Calculated properties

At the DFT (r2SCAN) level, As substituting for Sn in Si2GeSn in R3m (1 in 7) (remark: doubtful) shows a substitution energy of 0.07 eV.
At the DFT-PBE level, ruthenium replacing tantalum (site 2 of 2) in N2TaW in Pmm2, orthorhombic (substitution level 1/6) shows a substitution energy of 2.63 eV.
According to PET-MAD-S 1.6 (machine-learned potential), Hf substituting for Ti (site 3 of 3) in VTi3Si4 in Pmmm (1 in 12) has a substitution energy of 0.42 eV.
At the PET-OMAD-S (machine-learned potential) level, N substituting for C in NbC in I4/mmm (under +1.6% of biaxial strain in the (001) plane, 1 in 16) shows a substitution energy of -1.36 eV.
At the DFT-PBEsol level, tungsten replacing niobium (3-fold site) in N3NbTa2 in P3, trigonal (substitution level 1/6) shows a substitution energy of 1.83 eV.
At the DFT-PBE level, arsenic replacing tellurium in zinc telluride (substitution level 1/16) (remark: doubtful: it includes the strain energy of another functional's geometry) shows a substitution energy of 1.07 eV.
According to DFT-PBEsol, copper replacing manganese in MnS2Zn in P4/mmm, tetragonal (substitution level 1/8) has a substitution energy of 0.29 eV.
According to PET-MAD-S 1.6 (machine-learned potential), sulfur replacing nitrogen in titanium nitride (substitution level 1/16) has a substitution energy of 2.81 eV.
At the DFT-PBEsol level, Hg substituting for Al in InAlPAs in Pmm2 (1 in 8) (remark: doubtful) shows a substitution energy of 1.83 eV.
At the SevenNet-l3i5 (machine-learned potential) level, Zr substituting for Sn in SnPtSe4 in P2/m (1 in 4) (remark: doubtful: it includes the strain energy of another functional's geometry) shows a substitution energy of -2.66 eV.
According to DFT (r2SCAN), germanium replacing aluminum in Al2NbRu4Ti in R-3m, rhombohedral (substitution level 1/8) has a substitution energy of 0.28 eV.
According to vdW-DF-cx, Cu substituting for Pd in C15 Laves phase BaPd2 in Fd-3m (1 in 16) (remark: doubtful: it includes the strain energy of another functional's geometry) has a substitution energy of 1.05 eV.
At the DFT-PBEsol level, C substituting for N (site 3 of 4) in Ga3AlN4 in P3m1 (1 in 16) shows a substitution energy of 3.64 eV.
At the PBE+D3(BJ) level, lead replacing lithium (site 2 of 2) in lithium tetraselenophosphate in I-42m, tetragonal (substitution level 1/12) shows a substitution energy of 2.94 eV.
According to DFT (LDA), antimony replacing tellurium in HgSeTeZn in P3m1, trigonal (substitution level 1/9) (remark: doubtful: it includes the strain energy of another functional's geometry) has a substitution energy of 0.84 eV.
At the DFT-PBEsol level, iodine replacing tellurium in a sheet of PtSe3TeTi (substitution level 1/6) shows a substitution energy of -0.22 eV.
At the DFT-PBEsol level, antimony replacing tin in Cu3Sn in P63/mmc, hexagonal (substitution level 1/6) (remark: doubtful) shows a substitution energy of 0.32 eV.
At the PET-OMat-S (machine-learned potential) level, tin replacing aluminum in B2 iron monoaluminide (substitution level 1/16) shows a substitution energy of 1.46 eV.
According to SevenNet-l3i5 (machine-learned potential), aluminum replacing zinc in ordered Mg0.5Zn0.5Se in R-3m, rhombohedral (substitution level 1/7) has a substitution energy of -0.86 eV.
According to LAK, arsenic replacing nitrogen (site 2 of 4) in AlGa5N6 in R3, rhombohedral (substitution level 1/24) (remark: doubtful: it includes the strain energy of another functional's geometry) has a substitution energy of 3.65 eV.
According to PBE+D3(BJ), phosphorus replacing selenium (site 3 of 3) in GeSSe3Sn in P3m1, trigonal (substitution level 1/12) (remark: doubtful) has a substitution energy of 1.43 eV.
At the PBEsol+D3(BJ) level, fluorine replacing oxygen in INaO4 in C2/c, monoclinic (substitution level 1/16) (remark: doubtful: it includes the strain energy of another functional's geometry) shows a substitution energy of -1.58 eV.
According to PET-OMat-S (machine-learned potential), bismuth replacing zirconium in ordered Hf0.5Zr0.5O2 in Cmmm, orthorhombic (substitution level 1/4) has a substitution energy of 7.82 eV.
According to DFT (r2SCAN), indium replacing silicon (site 2 of 2) in C2SiV in P3m1, trigonal (substitution level 1/8) has a substitution energy of 2.99 eV.